HSE06 ΔSCF on r2SCAN+rVV10 geometries predicts that a surface Zr atom (bonded to 6 O, and to Cl of the adsorbate; 1.5 Å below the adsorbate-free surface's top heavy atom) beside reacted SiH2Cl2 (split into SiH2 (on O) and 2 × Cl (on Zr)) on hydroxylated monoclinic ZrO2(-111) surface (4.5 bridging OH/nm²) (surface coverage 0.75 nm⁻²) (remark: its lab check passed, but had no case like this; other products may be lower; less sure for a transition metal in a compound) has a core-level Zr 3d5/2 binding-energy shift (relative to the substrate's own line) of -0.22 eV.

PBEsol ΔSCF on r2SCAN+rVV10 geometries gives a Zr atom (bonded to 4 Cl, and to O of the surface) of intact adsorbed ZrCl4 on α-cristobalite SiO2(101) with 2.4 OSiMe3 and 2.4 OH per nm² (coverage 0.61 per nm²) (remark: not checked against measurements; one of several forms of this termination; less sure for a transition metal in a compound) a core-level Zr 3d5/2 binding-energy shift (relative to Zr bonded to 4 Cl in gaseous ZrCl4) of -1.56 eV.